| compound | functional | remark | energy of reaction with all species adsorbed separately [eV] |
|---|---|---|---|
| the reaction Al(CH3CH(CH2)CH3)3I* → Al(CH3CH(CH2)CH3)2I* + CH3CH(CH2)CH3* on Al-terminated Al3Ti(110) | optB88-vdW//rev-vdW-DF2 | this method puts whole depositions too far uphill | -0.17 |